Simulation summary

* Rb2U3OsO12 (C2/m): DFT-r2SCAN electron mass (along a) 9.5 m_e, electron mass (along b) 13 m_e
* triclinic ZnFeP$_2$O$_7$ (#2): r²SCAN+U electron mass (at 13° from the normal to the bc plane) 0.73 m_e, electron mass (at 4° from c) 0.79 m_e, electron mass (at 17° from b) 0.96 m_e